DFT results

| Crystal | Space group | Case | Method | Mean P–Cd distance over 4 neighbors of the defect P atom in a 64-site cell with one k-point [angstrom] |
|---|---|---|---|---|
| zinc-blende CdTe | F-43m | P_Te-V_Te, charge +1, Cs symmetry | PBEsol at r2SCAN's lattice | 2.504 |